DFT results

crystal, space group, system, theory, electron affinity [eV]
CrF₂, "P2₁/c, monoclinic", "(010)-oriented surface, film thickness 9.3 Å", HSE06, 3.22